Computed values

Calculations on MnFe3 [I4/mmm] with r2SCAN meta-GGA yield an ε$_2$ at 0.5 eV excluding the intraband (Drude) term of 66, an ε$_2$ at 0.75 eV excluding the intraband (Drude) term of 54, an ε$_2$ at 1 eV excluding the intraband (Drude) term of 47, an ε$_2$ at 1.25 eV excluding the intraband (Drude) term of 46, an ε$_2$ at 1.5 eV excluding the intraband (Drude) term of 45 and an ε$_2$ at 2 eV excluding the intraband (Drude) term of 29.
With r2SCAN meta-GGA, we obtain for LaCuGa2Al [I-4m2] a volume per atom of 19.1 Å3/atom.